crystal  symmetry  theory  remark  result
LuH2Br  R-3m  BEEF-vdW  doubtful  electron effective mass 0.69 m_e
C15 ZrCr2  -  PBEsol  doubtful: the average over energy may be far from the value at the Fermi level itself, and can even change the other way  density of states within about 0.4 eV of the Fermi level 0.871 states/eV per atom